With LAK on r2SCAN geometries, we obtain for Mg-doped 3C-SiC (F-43m) with 3.12% of the Si sites substituted (1.5×10²¹ cm⁻³) (periodic dopants in the neutral charge state, lattice vectors of the r2SCAN-relaxed undoped host, spin-orbit effects omitted) (remark: not checked against measurements; its carriers are neither clearly free nor bound; the valence band edge is ill-defined) a calculated mean energy of the 2nd-lowest spin-minority impurity band within the band gap above the VB edge of 0.55 eV, a calculated E_bottom of the second-lowest minority-spin in-gap impurity band measured from the VBM of 0.49 eV, a calculated upper band edge of the second-lowest minority-spin defect band in the gap, relative to the valence band top of 0.62 eV, a fractional occupancy of the second-lowest impurity band in the band gap, minority spin of 3 %, a localization on Mg of the next-to-lowest minority-spin impurity band in the gap of 5 % and a percentage of the second-lowest-energy minority-spin dopant-induced gap band residing on atoms next to magnesium of 44 %.
With LAK on r2SCAN geometries, we obtain for the P63mc phase of GaN incorporating 2.7×10²¹ Hg atoms per cm³ in place of 6.25% of its Ga atoms (periodic dopants in the neutral charge state, lattice vectors of the r2SCAN-relaxed undoped host, spin-orbit effects omitted) (remark: not checked against measurements; the valence band edge is ill-defined) a calculated mean energy of the 2nd-lowest spin-minority impurity band within the band gap above the VB edge of 0.66 eV, a calculated E_bottom of the second-lowest minority-spin in-gap impurity band measured from the VBM of 0.30 eV, a calculated upper band edge of the second-lowest minority-spin defect band in the gap, relative to the valence band top of 0.91 eV, a fractional occupancy of the second-lowest impurity band in the band gap, minority spin of 15 %, a localization on Hg of the next-to-lowest minority-spin impurity band in the gap of 20 % and a percentage of the second-lowest-energy minority-spin dopant-induced gap band residing on atoms next to mercury of 63 %.